DD-PBE0 predicts that a molecule of O2 occupying an interstice of a low-density amorphous InGaZnO4 network (mass density 5.24 g/cm³) (site: beside a void, form at q = 0: triplet O2, metal bonds: none on either O) (remark: a learned potential made the glass; not checked against measurements, and a related check on crystals missed; one site in one model) has an effective two-electron correlation energy (U_eff) of -0.05 eV.

DFT (r2SCAN) gives interstitial H near the interface of Al2O3 on GaN(0001) (3.7 Å into the amorphous Al2O3 from interface 1, the Ga face, (0001), of GaN against Al2O3, bonded to 1 O at charge +1, bonded to 1 Al at charge -1) (remark: one site in one model; its depth differs with its charge; the same calculation in HSE06 missed its lab check) an effective correlation energy U for defect charge q = 0 of -3.32 eV.

hybrid DFT (HSE06) gives O2 as a molecular interstitial in an amorphous oxide with cation composition Ga:Zn = 1:1 (site: beside a void, form at q = 0: triplet O2, metal bonds: none on either O) (remark: a learned potential made the glass; not checked against measurements, and a related check on crystals missed; one site in one model; includes a lasting rearrangement of the glass) an effective two-electron correlation energy (U_eff) of -0.76 eV.

TASK gives interstitial H near the SiO2/Si0.75Ge0.25(001) interface, with the Si0.75Ge0.25 strained to Si (depth 0.9 Å in Si0.75Ge0.25 (interface 2), 2-fold Si coordination for q = +1, 1-fold for q = -1) (remark: one site in one model; the same calculation in HSE06 missed its lab check) an effective correlation energy U for defect charge q = 0 of -0.28 eV.